First-principles data

When RhGa2Sn in Cmcm is calculated with DFT (r2SCAN), the volume is 18 Å³/atom.

When Hf2ZnC in R-3m, rhombohedral is calculated with DFT (r2SCAN), the volume is 16 Å³/atom.